Simulation summary

PBEsol at r2SCAN's lattice predicts that Mg on Si's site next to Ti on Si's site in beta-Si3N4 in P63/m (charge -1, C1 symmetry, local vibrational mode: the highest of 4, mostly of atoms other than the defect's Mg) has a harmonic vibrational frequency of 1178 1/cm.